Simulation summary

Crystal	Symmetry	System	Functional	Result
In3AgNiRh	Amm2	(001) in-plane biaxial strain of -2%	r²SCAN	a 3.132 Å; cell parameter along the b axis 4.519 Å; cell length c 14.21 Å; crystallographic density D_x 10.13 g/cm3; mean nearest-neighbour (NN) spacing 2.726 Å; minimum first-shell coordination distance d_min of Ni 2.665 Å
Bi2Ag3	C2/m	-	r²SCAN	ΔH_f 0.2 eV/atom
SnTiO4	I-4m2	-	MS0	volume per atom 13 A^3/atom
SnZnY2O6	C2/m	at 2.5 GPa	HSE06	onset of the high-absorption region (α ≥ 10/μm) 6.102 eV; power reflection coefficient at 589 nm 10.68 %; index of refraction at 589 nm 1.971; extinction coefficient at 589 nm 0.000; index of refraction at 193 nm 2.537; extinction coefficient at 193 nm 0.238
SnAuCu	I4/mmm	(001) in-plane biaxial strain of +1%	r2SCAN+SOC	density of states N(E) averaged over approximately E_F ± 0.2 eV 0.289 states/eV per atom; E_strained − E_unstrained 1.317 meV/atom; mean in-plane stress σ_∥ (positive = tensile) 1.065 GPa
Ru2AlB2	Cmmm	on the lattice of Fe2AlB2	r²SCAN	density of states N(E) averaged over approximately E_F ± 0.2 eV 0.486 states/eV per atom
ZnV2S6	C2/m	-	HSE06+D3(BJ)	computed band-gap energy 0.0 eV
C22H12S4	P-1	at 4 GPa	r2SCAN+rVV10	computed minimum direct energy gap 1.472 eV